- Si2N2O in Cmc21, C on N's site next to a vacancy of N, charge +2: r2SCAN (remark: such values missed their lab check; the frozen core may make Si's shifts 10 to 20% too large) Si 2p initial-state CLS (binding-energy scale, perfect-crystal reference) of one atom at a distance of 1.4 Å from the defect centre 0.98 eV, initial-state Si 2p ΔBE referenced to the defect-free host (1 atom, distance to defect center 2.4 Å, algebraic minimum over 2 nonequivalent sites at that distance) 0.64 eV, initial-state chemical shift of the silicon 2p binding energy, referenced to the perfect lattice, for the atom with the higher value of 2 distinct kinds lying 2.4 Å from the centre of the defect 2.38 eV, Si 2p initial-state CLS (binding-energy scale, perfect-crystal reference) of one atom at a distance of 2.8 Å from the defect centre 0.51 eV, Si 2p initial-state CLS (binding-energy scale, perfect-crystal reference) of one atom at a distance of 3.9 Å from the defect centre 2.19 eV